compound; space group; method; formation energy [eV/atom]
Fr2Tl3InCl6; Amm2; DFT (r2SCAN); -1.4